* alpha-quartz SiO2 (space group P3221): r2SCAN compression modulus 39 GPa; vs lab value: bulk modulus = 36.6 GPa (quartz)
* La4CSeS2 (space group P2/m), constrained to the Y4CSeS2 lattice: HSE06 computed E_g 0.00 eV